1. a-SiO2 (4.1 OH/nm²), reaction O-H* + Ru(chd)(CO)3 → O-Ru(CO)3(chd·H)* (Ru(chd)(CO)3 = tricarbonyl(1,3-cyclohexadiene)ruthenium) at a full inhibitor layer of acetic acid (bound by AcOH + OH* → C2H3O2* + H2O; 3.4 per nm²), less one molecule per cell,, supercell area 1.45 nm², p_gas = 10 Pa: transition-state theory on optB88-vdW//r²SCAN+rVV10 (remark: not checked against measurements; an unconfirmed saddle; one patch of a glass that a learned potential made; the product can fall back, so it assumes a further step that takes 1 s; the slab has a lower form; with estimated vibrations) log10 of the net rate per site in s⁻¹, ignoring competing reactions (150 °C) -12.5, log10 of the net rate per site in s⁻¹, ignoring competing reactions (250 °C) -13.1, log10 of the net rate per site in s⁻¹, ignoring competing reactions (350 °C) -13.5
2. bare Ru(0001) slab, reaction Ru(dmbd)(CO)3 → Ru(dmbd)(CO)2* + CO* (Ru(dmbd)(CO)3 = tricarbonyl(2,3-dimethylbutadiene)ruthenium) at a full inhibitor layer of butylphosphonic acid (bound by BuPO3H2 → PC4H10O3* + ½ H2; 5.7 per nm²), less one molecule per cell,, supercell area 1.57 nm², p_gas = 10 Pa: transition-state theory on rev-vdW-DF2//r²SCAN+rVV10 (remark: not checked against measurements; from a constrained structure, not a true saddle; the final products' energy is unknown; the reference layer relaxed to a lower form; the top may be a constrained point on the way into the layer; with estimated vibrations) log10 of the net rate per site in s⁻¹, ignoring competing reactions (150 °C) -37.0, log10 of the net rate per site in s⁻¹, ignoring competing reactions (250 °C) -30.4, log10 of the net rate per site in s⁻¹, ignoring competing reactions (350 °C) -25.9
3. non-crystalline Si3N4 with 4.3 surface NH2 and 4.3 surface NH per square nanometer, reaction N-H* + Hf(MeCp)2Me(OMe) → N-Hf(MeCp)2(OMe)* + CH4 (Hf(MeCp)2Me(OMe) = methoxo(methyl)bis(methylcyclopentadienyl)hafnium) at a full inhibitor layer of acetylacetone (enol) (bound by Hacac + NH2* → C5H7O2* + NH3; 3.4 per nm²), less one molecule per cell,, supercell area 1.16 nm², p_gas = 10 Pa: transition-state theory on optB88-vdW//r²SCAN+rVV10 (remark: not checked against measurements; an unconfirmed saddle; its edge-sharing tetrahedra may be unusually reactive; one patch of a glass that a learned potential made; the separated products may be too high; the slab has a lower form; with estimated vibrations) log10 of the net rate per site in s⁻¹, ignoring competing reactions (150 °C) -16.6, log10 of the net rate per site in s⁻¹, ignoring competing reactions (250 °C) -14.3, log10 of the net rate per site in s⁻¹, ignoring competing reactions (350 °C) -12.8
4. a-Al2O3 (7.2 OH/nm²), reaction [C4H9O3P]H* + MoCl5 → [C4H9O3P]MoCl4* + HCl at a full inhibitor layer of butylphosphonic acid (bound by BuPO3H2 + OH* → PC4H10O3* + H2O; 5.4 per nm²), less one molecule per cell,, supercell area 1.11 nm², p_gas = 10 Pa: transition-state theory on HSE06-D3(BJ)//r²SCAN+rVV10 (remark: not checked against measurements; a chelated product may be lower; from a constrained structure, not a true saddle; one patch of a glass that a learned potential made; the reference layer relaxed to a lower form; the slab has a lower form; the true top may be higher; with estimated vibrations) log10 of the net rate per site in s⁻¹, ignoring competing reactions (250 °C) 3.4, log10 of the net rate per site in s⁻¹, ignoring competing reactions (400 °C) 2.2, log10 of the net rate per site in s⁻¹, ignoring competing reactions (550 °C) 1.3